DFT results

## AgBa8Li3Na4Te8F8 (space group P-42m, no. 111)
r2SCAN+rVV10 results
modulus of elasticity: 53 GPa